Computed values

## rhombohedral SiGe5N8 (space group R-3m)
MACE-MPA-0 (machine-learned potential) results
B0: 206 GPa

## trigonal Hg2ZnS2Se (space group P3m1)
Stillinger-Weber (force field) results
B0: 70 GPa

## monoclinic Ta2Nb2AsP3 (space group Cm)
DFT (PBE) results
B0: 189 GPa

## trigonal Ga3PAsSb (space group P3m1)
DFT (PBEsol) results
B0: 65 GPa